{"formula": "TiMo₂NbS₈", "sg": "P3m1", "case": "uniaxial strain ε = -2% along [11̄00]", "xc": "optB88-vdW", "average volume per atom [Å³/atom]": 18.7}